Within optB88-vdW+U, ZnIn2Se4 [P-42m] (+2% biaxial strain in the (001) plane, other dimensions held) is found to have a computed bandgap of 0.72 eV. Experimentally, unstrained ZnIn2Se4 (defect chalcopyrite, I-4) has a band gap of 1.82 eV (298 K).

Co1 Mg1 Zr1 [No. 63] was studied in HSE06 hybrid DFT, where its computed bandgap equals 0.00 eV.

Within PET-OMAD-S (machine-learned potential), Ga1 N2 Sc1 [No. 10] (biaxially strained by -1.2% in the (100) plane) (remark: without LO-TO splitting) is found to have a highest-frequency Γ mode without LO–TO splitting of 690 1/cm.

Within CHGNet 0.3.0 (machine-learned potential), Si3 Sn1 [No. 44] is found to have a volume per atom of 23.9 A^3/atom.

Within DFT (PBEsol), Mg2 O4 Si1 [No. 74] is found to have a static ε_r of 9.9. In the lab, Mg2 O4 Si1 (forsterite, Pnma) shows a static permittivity of 6.3 (commercial microwave dielectric ceramic).

Cs2BaSn2Te4 [C2/m] was studied in r2SCAN meta-GGA, where its harmonic mean of the directional hole effective masses equals 0.625 m_e.

Al2 Cu2 S3 Te1 [No. 5] (under biaxial strain of +2.25% in the (100) plane, other dimensions fixed) was studied in r2SCAN meta-GGA, where its static ε_r equals 9.1.

Within r2SCAN meta-GGA, C15b HfNi5 (remark: without LO-TO splitting) is found to have a highest-frequency Γ mode without LO–TO splitting of 410 1/cm.

Hf1 Mo4 Zr1 [No. 216] was studied in MACE-MPA-0 (machine-learned potential) (remark: without LO-TO splitting), where its highest-frequency Γ mode without LO–TO splitting equals 212 1/cm.

Within PET-MAD-S 1.6+D3(BJ) (machine-learned potential), Ag1 Cl7 Cs1 Rb1 [No. 119] is found to have a bulk modulus B_0 of 16 GPa.

Within HSE06 hybrid DFT, As1 Ga4 In2 N1 P4 [No. 1] (biaxially strained by -1% in the (100) plane) is found to have a lowest optical-branch frequency at the BZ center (negative for an imaginary mode) of 69.19 1/cm.

Within PET-OMAD-S (machine-learned potential), Al2 As1 In2 N3 [No. 25] is found to have a ΔE_f of -0.45 eV per atom.

B1 Ga2 P3 [No. 156] (biaxially strained by -0.75% in the (0001) plane) was studied in TPSSh, where its computed bandgap equals 1.44 eV.

Co1 In1 Sn4 [No. 123] was studied in HSEsol, where its computed bandgap equals 0.00 eV.

V4Mo3W [Fmmm] was studied in OFR2, where its mean density of states in a window of roughly ±0.2 eV centred on E_F equals 0.940 states/eV per atom.

K1 La1 O2 [No. 194] was studied in DFT (PBEsol) (remark: doubtful), where its electron effective mass equals 0.99 m_e.

Within r2SCAN+rVV10, Mo2 S1 Se1 Te2 [No. 160] (biaxially strained by +1.2% in the (0001) plane) is found to have a perpendicular strain ε_⊥ along the (0001) normal of -0.795 %.

Within r2SCAN meta-GGA, Al2 Ca1 O4 [No. 11] (uniaxial strain ∥ [100]: -1.2%) is found to have a strain energy of 1.926 meV per atom and a uniaxial stress (tension positive) of -5.015 GPa.

K1 Li1 O1 [No. 139] was studied in DFT (PBEsol) (remark: without LO-TO splitting), where its highest-frequency Γ mode without LO–TO splitting equals 772 1/cm.

Within r2SCAN meta-GGA, Cd1 Se1 Te1 Zn1 [No. 25] (biaxially strained by +1% in the (001) plane) is found to have a strain energy of 0.825 meV per atom and a mean in-plane normal stress in the tension-positive convention of 0.507 GPa.

Within DFT (PBEsol), Mg1 Mo1 O4 [No. 63] (remark: doubtful) is found to have an electron effective mass of 3.08 m_e.

Ag1 Al7 [No. 10] was studied in DFT (PBEsol), where its volume per atom equals 16.2 A^3/atom.

Ga1 In3 N5 Y1 [No. 160] was studied in r2SCAN+rVV10, where its volume per atom equals 15.1 A^3/atom.

Within r2SCAN meta-GGA, Cl6 Cs1 Sn1 Y1 [No. 149] (biaxially strained by -2.25% in the (0001) plane) is found to have an average electronic part of the relative permittivity of 2.721, a mean long-wavelength refractive index of 1.650 and a n_e − n_o of -0.147.